First-principles data

Q: What does HSE06 hybrid DFT give for wurtzite AlN with In on 50% of the cation sites (stress-free, one quasi-random Al24In24N48 cell)?
A: The ε11^S (static, ⊥ c) is 9.49 and the static dielectric tensor component ε33 at fixed strain is 10.85.

Q: What does B2GP-PLYP-D3(BJ)//ωB97X-D3(BJ) give for the gas-phase dissociative ionization e⁻ + Ir(C5Me5)(C2H4)2 → Ir(C2H4)2 + C5Me5⁺ + 2 e⁻ (remark: not checked against measurements)?
A: The 0 K thermochemical limit for the reaction is 11.01 eV.

Q: What does transition-state theory on rev-vdW-DF2//r²SCAN+rVV10 give for trichloro(propyl)silane adsorbed on methylated a-SiO2 (SiOCH model) with 2.8 Si-CH3 and 1.4 OH per nm² (in-plane cell area 1.45 nm²) (remark: not checked against measurements; one patch of a glass that a learned potential made; the slab may have a lower form)?
A: The activation energy of non-dissociative desorption at 250 °C (Arrhenius) is 0.52 eV, the 150 °C rate constant for desorption as the intact molecule, as log10(k/s⁻¹) is 11.2 and the 250 °C rate constant for desorption as the intact molecule, as log10(k/s⁻¹) is 12.4.

Task: estimate the rev-vdW-DF2 result for Si-terminated C54-TiSi2(111) with one Ti atom 4.7 Å below the surface replaced by P (cell edges a₀ < b₀ < c₀) (remark: the clean surface is partly reconstructed).
Answer: Δz of P from the topmost clean-surface atoms (positive outward) -5.00 Å, off-centre displacement of the phosphorus atom 0.69 Å, nearest-neighbor P–Si distance 2.23 Å, partial charge on P from Bader analysis -1.11 e and maximum host-atom displacement 0.27 Å

Task: estimate the scalar-relativistic MP2 result for an isolated pair of neutral Pd and Ag atoms (lowest electronic state found, head-on collision, by centre-of-mass energy) (remark: not checked against measurements; less sure, as one determinant describes the pair poorly).
Answer: r_min at 1 eV 2.057 Å and r_min at 30 eV 1.466 Å

Q: What does B2GP-PLYP-D3(BJ)//ωB97X-D3(BJ) give for gas-phase Ni(CO)3⁺ production via e⁻ + Ni(CO)3(PF3) → Ni(CO)3⁺ + PF3 + 2e⁻ (remark: not checked against measurements; the double hybrid and the other functionals disagree)?
A: The 0 K thermochemical limit for the reaction is 11.17 eV.

Q: What does r2SCAN meta-GGA give for an In atom (bonded to 5 O; 3.91 Å from the defect) at interstitial H (charge -1; as a hydroxyl; nearest metals In at 2.6 Å, In at 2.6 Å, In at 2.8 Å, In at 2.9 Å and In at 3.0 Å) in am-In2O3 (remark: not checked against measurements; a learned potential made the glass; it may ionize in a larger cell; metals trap two of the electrons, and in HSE06 such forms are almost never as stable as charge +1; includes a lasting rearrangement of the glass; without the cell's charged background, about 0.2 eV higher per unit of positive charge; with the core hole its sign may differ)?
A: The In 1s binding energy shift without final-state effects, relative to the In average in the defect-free film is 0.23 eV and the initial-state In 1s core-level binding energy shift relative to the same atom in the defect-free structure is 0.10 eV.

Q: What does HSE06 ΔSCF on r²SCAN geometries give for an O atom (of a hydroxyl; neighbours Zn at 2.06 Å (which has 4 O), In at 2.23 Å (6 O), In at 2.28 Å (5 O); H at 0.982 Å; 0.98 Å from the defect) at interstitial H (charge +1; as a hydroxyl; nearest metals In at 2.4 Å, Zn at 2.5 Å, In at 2.6 Å, Zn at 2.9 Å and In at 3.2 Å) in indium zinc oxide (amorphous, 5 In per 1 Zn) (remark: a learned potential made the glass; without the cell's charged background, about 0.2 eV higher per unit of positive charge)?
A: The EB(O 1s) − ⟨EB(O 1s, defect-free film)⟩ is 1.82 eV.